r²SCAN+rVV10 run on amorphous phase of WO3, reaction W-O + H2O → W-OH + H-O of one molecule with one W-O bond, product state for one 1.76 Å W–O bond chosen for a low-energy transition state, attacked W bonded to 5 O, leaving O bonded to 2 W with a bond angle of 126° (remark: a learned potential made the glass; other bonds change too; its cells are open ones, with large voids) finished: Bader charge on the attacked W atom = 3.04 e, Bader charge on the leaving O atom = -1.32 e, net Bader charge on the reacting molecule's O = -1.16 e, q_Bader(transferred H) = 0.64 e